{"formula": "Ti(CH3)CpCl2 adsorbed on Al-terminated γ-TiAl(110)", "xc": "rev-vdW-DF2", "q_Bader(ads) [e]": -1.84, "work function change upon adsorption at one adsorbate per 1.37 nm² [eV]": -0.07, "highest harmonic vibrational frequency of the adsorbate [cm-1]": 3144}
{"formula": "NbAu2", "sg": "P6/mmm", "xc": "r2SCAN+SOC + Boltzmann transport", "remark": "the same calculation in r2SCAN missed its lab check; the phonons aren't converged; the lattice has imaginary phonons at 295 K in one or more functionals", "electrical resistivity due to phonon scattering at 673 K, current along a [uOhm cm]": 65.3, "c-axis phonon-limited resistivity at 673 K [uOhm cm]": 35.4, "direction-averaged phonon-limited resistivity at 673 K [uOhm cm]": 50.9}
{"formula": "aqueous half-reaction [TiCl2(H2O)4]²⁺ + e⁻ ⇌ [TiCl2(H2O)4]⁺", "xc": "r2SCAN-D4/SMD//B3LYP-D4 with no outer waters and a literature proton hydration energy", "remark": "the same calculation in ωB97M-V/SMD missed its lab check; the method's mean absolute error on like measurements is 0.26 V", "standard electrode potential vs SHE [V]": 0.78}
{"formula": "SnF4 (001) surface", "case": "reaction Sn* + 4 F* + Hacac(g) → Sn vacancy + SnF3(acac)(g) + HF(g) at a top Sn atom (originally bonded to 6 F), 1.65 nm² cell", "xc": "r2SCAN+rVV10", "remark": "this method missed its lab check on which materials etch", "ΔE_rxn per atom removed (overall reaction) [eV]": 4.05}
{"formula": "5-layer stack of MoS2 in AbA BcB CaC AcA BaB stacking", "case": "sites lettered from the bottom, anions in capitals", "xc": "rev-vdW-DF2", "remark": "not checked against measurements", "vertical distance between the adjacent surface atomic planes of layers 1 and 2, counted from the bottom [angstrom]": 3.018, "vertical distance between the adjacent surface atomic planes of layers 2 and 3, counted from the bottom [angstrom]": 3.017, "vertical distance between the adjacent surface atomic planes of layers 3 and 4, counted from the bottom [angstrom]": 3.040, "vertical distance between the adjacent surface atomic planes of layers 4 and 5, counted from the bottom [angstrom]": 3.018}
{"formula": "β-Si3N4", "sg": "P63/m", "case": "P on N's site, charge +1, spin 1/2, on the N site with 3 Si at a mean 1.73 Å, about C3h symmetry", "xc": "DD-PBE0 on HSE06 geometries", "remark": "this charge is never the stable one", "net spin magnetization summed over all N sites [electrons]": 0.33, "net spin magnetization summed over all P sites [electrons]": 0.64, "net spin magnetization summed over all Si sites [electrons]": 0.04}
{"formula": "otherwise H-passivated Si(001)-2×1 surface with rebonded SB steps", "case": "reaction AsH2C(CH3)3(g) → AsHC(CH3)3* + H* (dissociative adsorption) at two neighbouring rebonded atoms at a step's foot (bare Si and bare Si), 4.73 nm² cell", "xc": "rev-vdW-DF2//r2SCAN+rVV10", "remark": "r2SCAN+rVV10 missed its lab check on barriers; a lower path may exist", "E_a from the adsorbed state [eV]": 0.08, "transition-state energy relative to the separated reactants [eV]": -1.26, "activation energy of the reverse reaction [eV]": 1.64}
{"formula": "the reaction CH2C(O)O* + O* → CHC(O)O* + OH* on Ru(10-11)", "xc": "harmonic transition-state theory on rev-vdW-DF2", "remark": "this method missed its lab check on barriers", "log10 of the forward rate constant in site⁻¹ s⁻¹ at 200 °C and unit coverages": -2.4, "log10 of the forward rate constant in site⁻¹ s⁻¹ at 300 °C and unit coverages": 0.4, "log10 of the forward rate constant in site⁻¹ s⁻¹ at 400 °C and unit coverages": 2.4, "base-10 logarithm of the per-site reverse rate constant in s⁻¹ at 300 °C and unit coverages": 5.4}
{"formula": "Si on Ga's site with added H near the interface of amorphous SiO2 on amorphous InGaZnO4 (model 2)", "case": "4.2 Å into the amorphous InGaZnO4 from interface 1", "xc": "DFT-r2SCAN", "remark": "one site in one model; not checked against measurements", "binding energy versus interstitial H 5.0 Å into amorphous InGaZnO4, positive if bound, p-type limit with E_F at the a-InGaZnO4 VBM [eV]": -0.24, "binding energy of H relative to interstitial H at 5.0 Å into the amorphous InGaZnO4, positive for bound, E_F at the a-InGaZnO4 midgap [eV]": -0.24, "binding energy versus interstitial H 5.0 Å into amorphous InGaZnO4, positive if bound, n-type limit with E_F at the a-InGaZnO4 CBM [eV]": -0.24}
{"formula": "chlorine transfer from adsorbed SiClI to the Si-terminated TiSi(210) surface (b < c < a setting) to form adsorbed SiI", "xc": "RPBE//rev-vdW-DF2", "activation barrier relative to the adsorbed reactant [eV]": 0.21}
{"formula": "gaseous WF4", "xc": "ωB97X-D3(BJ)", "total dipole moment [D]": 0.01}
{"formula": "a-In–Ga–Zn–O with cation ratio In:Ga:Zn = 1:3:2", "case": "O atom (bonded to 1 In and 2 Ga; 3.06 Å from the defect) at an O vacancy (charge +2; the missing O was bonded to 2 In and 1 Zn; nearest metals In at 2.2 Å, In at 2.5 Å, Zn at 2.7 Å, Ga at 3.4 Å and Ga at 3.5 Å)", "xc": "HSE06 on r2SCAN geometries", "remark": "such values missed their lab check; a learned potential made the glass; includes a lasting rearrangement of the glass", "oxygen-17 quadrupolar coupling C_Q [MHz]": 4.46}
{"formula": "α-cristobalite SiO2(101) with single silanols (one OH per surface Si) at 4.9 per nm²", "case": "reaction O-MoOCl3* + H2O → O-MoCl3(OH)2* (addition across a double bond; following O-H* + MoOCl4 → O-MoOCl3* + HCl; the grafted Mo is bonded to one O of the surface), 1.63 nm² cell", "xc": "ωB97M-V//r2SCAN+rVV10", "remark": "not checked against measurements", "adsorption energy before reaction, E(adsorbed) − E(separated) [eV]": -0.89, "overall reaction energy, from the separated reactants to the product [eV]": 0.57, "reaction energy ΔE, separated reactants → product, at the most favorable site found [eV]": 0.39}
{"formula": "low-density amorphous InGaZnO4 (4.75 g/cm³)", "case": "O atom (bonded to 1 In and 3 Zn at 1.87 to 2.24 Å), defect-free, quenched sample 3", "xc": "DFT-r2SCAN", "remark": "such values missed their lab check; a learned potential made the glass", "oxygen-17 quadrupolar coupling C_Q [MHz]": 3.96, "η_Q": 0.74}
{"formula": "Li and Sc co-doped wurtzite ZnO (4.17% and 4.17% of cation sites, respectively)", "case": "stress-free, one quasi-random Zn44Li2Sc2O48 cell", "xc": "r2SCAN+rVV10", "remark": "not checked against measurements", "clamped static relative permittivity perpendicular to the c axis": 8.59, "static relative permittivity ε_r along c at constant strain": 9.65}
{"formula": "a-In–Ga–Zn–O with cation ratio In:Ga:Zn = 1:1:2", "case": "Zn atom (bonded to 4 O at 1.89 to 2.03 Å), defect-free, quenched sample 2", "xc": "r2SCAN with semicore states", "remark": "such values missed their lab check; a learned potential made the glass", "C_Q (e²qQ/h) of ⁶⁷Zn [MHz]": -23.4}
{"formula": "zinc-blende SiGe", "case": "F-O pair (F_i–O_i), an ordered alloy, charge +1", "xc": "DFT-r2SCAN", "remark": "such values missed their lab check; one k-point can split like atoms by about 0.3 eV; the frozen core may make Si's shifts 10 to 20% too large", "initial-state ΔBE(Si 2p) vs. defect-free crystal (single atom at r = 1.1 Å from defect center) [eV]": 1.09, "initial-state E_B(defective) − E_B(pristine) for Si 2p, averaged over 2 atoms 3.4 Å from the defect center [eV]": 0.39, "initial-state ΔBE(Si 2p) vs. defect-free crystal (single atom at r = 3.7 Å from defect center) [eV]": 0.28, "initial-state E_B(defective) − E_B(pristine) for Si 2p, averaged over 3 atoms 4.0 Å from the defect center [eV]": 0.29, "initial-state E_B(defective) − E_B(pristine) for Si 2p, averaged over 2 atoms 4.1 Å from the defect center [eV]": 0.14, "initial-state ΔBE(Si 2p) vs. defect-free crystal (single atom at r = 4.5 Å from defect center) [eV]": 0.26}
{"formula": "TiC", "sg": "Fm-3m", "case": "Ru impurity, rich limits set by the pure elements or spontaneous vacancies, ignoring other compounds", "xc": "RPBE on r2SCAN geometries", "remark": "the same calculation in r2SCAN missed its lab check; this route is in doubt", "Ti-rich equilibrium activation enthalpy of diffusion via V_Ti, with its most stable site as the zero of energy [eV]": 8.45, "equilibrium activation energy for diffusion by the Ti vacancy mechanism, relative to its most stable site (C-rich limit) [eV]": 7.94}
{"formula": "otherwise H-covered 4H-SiC(11-20)", "case": "band of the C-Si stretch of SiH3 bonded to C (mixed with the motion of the slab's own bonds; one mode per cell) at the reacting site after the step SiH4(g) → SiH3* + H* (at two bonded surface atoms (bare Si and bare C)), 1.1 nm² cell", "xc": "r2SCAN+rVV10", "remark": "the product may have lower forms", "vibrational frequency in the harmonic approximation [cm-1]": 767}
{"formula": "gaseous GeMe3Br", "case": "name: bromotrimethylgermane", "xc": "binary-encounter-Bethe (BEB) theory on Hartree-Fock orbitals with an ωB97M-V threshold", "remark": "not checked against measurements", "k_iz (Maxwellian, T_e = 2 eV) [m³/s]": 4.7e-16, "k_iz (Maxwellian, T_e = 3 eV) [m³/s]": 3.7e-15, "k_iz (Maxwellian, T_e = 5 eV) [m³/s]": 2.4e-14, "k_iz (Maxwellian, T_e = 10 eV) [m³/s]": 1.2e-13}
{"formula": "O vacancy filled by one H in amorphous Ga2O3", "case": "mean over sites, Fermi level at the conduction band minimum, against ½O2 and ½H2", "xc": "DFT-HSE06", "remark": "a learned potential made the glass; not checked against measurements", "defect formation energy, q = +1 [eV]": 4.25, "defect formation energy, q = -1 [eV]": 4.33}
{"formula": "decomposition of chemisorbed or physisorbed SiF2I to surface-bound SiFI and F on Ni/Si-terminated NiSi(111)", "xc": "optB88-vdW//rev-vdW-DF2", "remark": "not checked against measurements; the surface itself rearranges; an adsorbate has partly split", "reaction energy at infinite separation of the adsorbed species [eV]": -0.38}
{"formula": "alpha-Al2O3", "sg": "R-3c", "case": "Be on Al's site, charge +3, Be relaxed off the site, no free-carrier scattering, 1e20 defects/cm³, 300 K, relaxation-time approximation", "xc": "r2SCAN + T-matrix and Boltzmann transport", "remark": "this method missed its lab check on dopants that give free carriers; the defect's scattering is probably a little low", "upper cutoff frequency for 50% of the cumulative phonon thermal conductivity [THz]": 3.9, "phonon MFP at 50% thermal conductivity accumulation [nm]": 55}
{"formula": "Al", "sg": "Fm-3m", "case": "Ti-O pair (Ti on Al's site and interstitial O), 108-site supercell", "xc": "PBEsol on rescaled r2SCAN geometries", "remark": "not checked against measurements; takes r2SCAN's k-mesh correction, which is too large for this functional; the interaction reaches far, so further shells and periodic images may matter; only an order of magnitude, with no vibrational entropy", "equilibrium log₁₀[c_pair/(c_1 c_2)] in dilute solution at 100 °C (c_1 and c_2 for unpaired atoms, all concentrations per host atom)": 2.5, "equilibrium log₁₀[c_pair/(c_1 c_2)] in dilute solution at 400 °C (c_1 and c_2 for unpaired atoms, all concentrations per host atom)": 1.9}